Within DFT-r2SCAN, Sc<sub>3</sub>BAl<sub>2</sub>N<sub>6</sub> (#38) is found to have a hole effective mass m<sub>h</sub>* harmonically averaged over directions of 0.409 m_0. CdPb<sub>3</sub>O<sub>4</sub> (#99) was studied in PBE+D3(BJ), where its hole effective mass m<sub>h</sub>* harmonically averaged over directions equals 0.866 m_0. InAl<sub>3</sub>As<sub>4</sub> (#215) (+1.5% uniaxial deformation along [001]) was studied in GLLB-SC, where its hole effective mass m<sub>h</sub>* harmonically averaged over directions equals 0.242 m_0. Within DFT-PBEsol, GeSi<sub>2</sub>O<sub>6</sub> (#5) ((100) biaxial strain, ε = +1.6%) (remark: doubtful) is found to have a hole effective mass m<sub>h</sub>* harmonically averaged over directions of 3.711 m_0.